| Compound | Case | Method | Remark | Result |
|---|---|---|---|---|
| In-doped wurtzite Ga0.75Sc0.25N with In on 4.17% of cation sites | zero stress, one Ga34Sc12In2N48 SQS supercell, coherent switching path through the planar layered-hexagonal structure | HSE06 on r²SCAN+rVV10 geometries | not checked against measurements | polarization switching barrier 275.0 meV per formula unit |
| Pca2₁ Hf0.5Zr0.5O2 with 6.25% Al on cation sites, compensated by vacancies on 1.56% of O sites | (001) layer under equibiaxial strain of -2%, one Hf15Zr15Al2O63 special quasi-random cell, domain-wall-free switching with interchange of spacer and polar sublayers | r²SCAN+rVV10 | not checked against measurements | polarization switching barrier 40.4 meV per formula unit; E_reversed − E_initial (dopants fixed in place) 31.3 meV per formula unit; spontaneous polarization P_s (half the switched charge along c) 47.3 μC cm⁻² |
| wz-GaN:Zn,Nb with 8.33% Zn and 4.17% Nb as percentages of all cation sites | zero stress, one Ga42Zn4Nb2N48 SQS supercell, coherent switching path through the planar layered-hexagonal structure | HSE06 on r²SCAN+rVV10 geometries | not checked against measurements | polarization switching barrier 413.3 meV per formula unit |
| wurtzite GaN doped with Zn on 6.25% of cation sites and charge-compensated by vacancies on 2.08% of the N sites | no applied stress, one quasirandom Ga45Zn3N47 supercell, lowest-energy route found for polarity inversion of 48 f.u., path unconstrained | r²SCAN+rVV10 | not checked against measurements | polarization switching barrier 110.1 meV per formula unit |
| polar orthorhombic (Pca21) Hf0.5Zr0.5O2 with Ca on 3.12% of the cation sites and compensating vacancies on 1.56% of the O sites | (001) film at -1% biaxial strain, one quasi-random Zr16Hf15CaO63 cell, uniform polarization reversal with oxygen crossing the cation planes, through Pbcm | r2SCAN | not checked against measurements | polarization switching barrier 158.9 meV per formula unit; E_reversed − E_initial (dopants fixed in place) 0.9 meV per formula unit; spontaneous polarization P_s (half the switched charge along c) 66.2 μC cm⁻² |
| polar orthorhombic HfO2 (space group Pca2₁) | (011) film, biaxial strain ε = +3%, uniform switching, oxygen passing through the cation planes via the Pbcm structure | PBEsol | not checked against measurements | polarization switching barrier 160.8 meV per formula unit; spontaneous polarization P_s (half the switched charge along c) 73.8 μC cm⁻² |
| Sc-doped wurtzite AlN with Sc on 8.33% of cation sites | biaxially strained (+3%) (0001) film, single Al44Sc4N48 SQS, coherent polarization reversal through the layered hexagonal phase | r²SCAN+rVV10 | not checked against measurements | polarization switching barrier 168.9 meV per formula unit; E_reversed − E_initial (dopants fixed in place) 0.0 meV per formula unit |
| Y-doped wurtzite GaN with Y on 8.33% of cation sites | (0001)-oriented film at +1% biaxial strain, single Ga44Y4N48 special quasirandom structure, lowest unconstrained polarization-switching path found for 48 formula units | LDA | not checked against measurements | polarization switching barrier 96.5 meV per formula unit |
| Sc-doped wurtzite AlN with Sc on 8.33% of cation sites | no applied stress, one quasirandom Al44Sc4N48 supercell, lowest-energy route found for polarity inversion of 48 f.u., path unconstrained | LDA | not checked against measurements | polarization switching barrier 84.2 meV per formula unit |
| Pca2₁ ZrO2 with 6.25% Cr on cation sites, compensated by vacancies on 1.56% of O sites | at zero stress, one Zr30Cr2O63 SQS realization, spatially uniform switching, roles of polar and spacer layers exchanged | HSE06 on r²SCAN+rVV10 geometries | not checked against measurements | polarization switching barrier 33.1 meV per formula unit |
| polar orthorhombic (Pca21) HfO2 with Sc on 6.25% of the cation sites, compensating vacancies on 1.56% of the O sites and uncompensated vacancies on 3.12% of the O sites | stress-free, one quasi-random Hf30Sc2O61 cell, uniform polarization reversal through the tetragonal structure | HSE06 on r²SCAN+rVV10 geometries | not checked against measurements | polarization switching barrier 60.4 meV per formula unit |
| wz-AlN:Ca,Zr with 8.33% Ca and 8.33% Zr as percentages of all cation sites | zero stress, one Al40Ca4Zr4N48 SQS supercell, coherent switching path through the planar layered-hexagonal structure | r2SCAN | not checked against measurements | polarization switching barrier 204.8 meV per formula unit; E_reversed − E_initial (dopants fixed in place) 14.9 meV per formula unit; spontaneous polarization P_s (half the switched charge along c) 121.7 μC cm⁻² |
| Pca2₁ ZrO2 with 6.25% Sc on cation sites, compensated by vacancies on 1.56% of O sites | (001) layer under equibiaxial strain of -2%, one Zr30Sc2O63 special quasi-random cell, domain-wall-free switching with interchange of spacer and polar sublayers | r2SCAN | not checked against measurements | polarization switching barrier 39.0 meV per formula unit; E_reversed − E_initial (dopants fixed in place) 17.4 meV per formula unit; spontaneous polarization P_s (half the switched charge along c) 53.8 μC cm⁻² |
| Pca2₁ ZrO2 with 6.25% Ga on cation sites, compensated by vacancies on 1.56% of O sites | no applied stress, one quasirandom Zr30Ga2O63 supercell, lowest-energy route found for polarity inversion of 32 f.u., path unconstrained | HSE06 on r²SCAN+rVV10 geometries | not checked against measurements | polarization switching barrier 21.5 meV per formula unit |
| Y-doped wurtzite Al0.83Sc0.17N with Y on 4.17% of cation sites | no applied stress, one quasirandom Al38Sc8Y2N48 supercell, lowest-energy route found for polarity inversion of 48 f.u., path unconstrained | PBEsol | not checked against measurements | polarization switching barrier 71.5 meV per formula unit |
| Pca2₁ HfO2 with 3.12% Co on cation sites, compensated by vacancies on 1.56% of O sites | no applied stress, one quasirandom Hf31CoO63 supercell, lowest-energy route found for polarity inversion of 32 f.u., path unconstrained | LDA | not checked against measurements | polarization switching barrier 55.7 meV per formula unit |
| polar orthorhombic (Pca21) HfO2 with Sr on 3.12% of the cation sites and compensating vacancies on 1.56% of the O sites | (111) film at -3% biaxial strain, one quasi-random Hf31SrO63 cell, uniform polarization reversal with oxygen crossing the cation planes, through Pbcm | r²SCAN+rVV10 | not checked against measurements | polarization switching barrier 130.3 meV per formula unit; E_reversed − E_initial (dopants fixed in place) -3.0 meV per formula unit; spontaneous polarization P_s (half the switched charge along c) 62.8 μC cm⁻²; spontaneous polarization in the film thickness direction 37.9 μC cm⁻² |
| Pca2₁ HfO2 with 3.12% Mg on cation sites, compensated by vacancies on 1.56% of O sites | (001) film, -1% biaxial strain, Hf31MgO63 SQS cell, homogeneous polarization switching via Pbcm with O crossing the cation planes | PBEsol | not checked against measurements | polarization switching barrier 156.2 meV per formula unit; E_reversed − E_initial (dopants fixed in place) -0.1 meV per formula unit; spontaneous polarization P_s (half the switched charge along c) 66.0 μC cm⁻² |
| hexagonal wurtzite AlN with a cation-site Mg fraction of 8.33% and an anion-site O fraction of 8.33% | no applied stress, one quasirandom Al44Mg4N44O4 supercell, lowest-energy route found for polarity inversion of 48 f.u., path unconstrained | r2SCAN | not checked against measurements | polarization switching barrier 77.5 meV per formula unit |
| Lu-doped wurtzite GaN with Lu on 8.33% of cation sites | (0001)-oriented film at 0% biaxial strain, single Ga44Lu4N48 special quasirandom structure, lowest unconstrained polarization-switching path found for 48 formula units | LDA | not checked against measurements | polarization switching barrier 108.2 meV per formula unit |
| Pca2₁ ZrO2 with 3.12% Sr on cation sites, compensated by vacancies on 1.56% of O sites | (001) layer under equibiaxial strain of +2%, one Zr31SrO63 special quasi-random cell, domain-wall-free switching with interchange of spacer and polar sublayers | LDA | not checked against measurements | polarization switching barrier 27.0 meV per formula unit; E_reversed − E_initial (dopants fixed in place) 15.9 meV per formula unit; spontaneous polarization P_s (half the switched charge along c) 45.8 μC cm⁻² |
| polar orthorhombic (Pca21) Hf0.5Zr0.5O2 with Gd on 6.25% of the cation sites and compensating vacancies on 1.56% of the O sites | (001) film at -2% biaxial strain, one quasi-random Hf15Zr15Gd2O63 cell, uniform polarization reversal with oxygen crossing the cation planes, through Pbcm | HSE06 on r²SCAN+rVV10 geometries | not checked against measurements | polarization switching barrier 155.9 meV per formula unit |
| La,Ti-codoped polar orthorhombic (Pca2_1) Hf0.5Zr0.5O2 with La on 12.5% and Ti on 6.25% of the cation sites and compensating vacancies on 3.12% of the O sites | unstressed, one Hf13Zr13La4Ti2O62 SQS, uniform polarization inversion, SA-type oxygen displacement across the cation planes, Pbcm structure on the path | PBEsol | not checked against measurements; includes an atom's hop to another site | polarization switching barrier 175.7 meV per formula unit; E_reversed − E_initial (dopants fixed in place) 16.7 meV per formula unit; spontaneous polarization P_s (half the switched charge along c) 75.0 μC cm⁻² |
| polar Pca2₁ HfO2 with cation-site V and anion-site N fractions of 6.25% and 3.12% respectively | unstressed, one Hf30V2O62N2 SQS, uniform polarization inversion, SA-type oxygen displacement across the cation planes, Pbcm structure on the path | r²SCAN+rVV10 | not checked against measurements | polarization switching barrier 149.5 meV per formula unit; E_reversed − E_initial (dopants fixed in place) 0.1 meV per formula unit; spontaneous polarization P_s (half the switched charge along c) 71.6 μC cm⁻² |